First-principles data

amorphous InGaZnO4 generated with a cooling rate of 3 K/ps, In atom (neighbours O at 2.05, 2.09, 2.18, 2.24 and 2.25 Å; nearest metal In at 3.13 Å; 2.4 Å from the defect) at an O vacancy (charge +1; the missing O was bonded to 2 In and 1 Ga; nearest metals Ga at 1.7 Å, In at 1.9 Å, In at 2.4 Å, Zn at 3.2 Å and Zn at 3.3 Å) by DFT-r2SCAN (remark: a learned potential made the glass; this form is never the stable one in HSE06) -> site-projected s spin magnetisation (PAW sphere) -0.001 electrons, p contribution to the atom's net spin in its projector augmented-wave (PAW) sphere -0.001 electrons, n_d↑ − n_d↓ in the atom's PAW sphere 0.001 electrons